First-principles data

crystal, method, V/N [Å³ per atom]
TiNiSi-type CoGeMn, r2SCAN meta-GGA, 13.0